DFT results

Crystal & Space group & Case & Functional & Remark & E_form (EF at midgap) [eV] \\
\hline
BeSiAsP & #9 & C incorporated on the P sublattice, defect formation energy minimized over growth conditions & r2SCAN with HSE06 band edges & - & 1.54 \\
AlLi₃N₂ & #206 & Li-site vacancy, defect formation energy minimized over growth conditions & r2SCAN with HSE06 band edges & further charges may be stable & 0.88 \\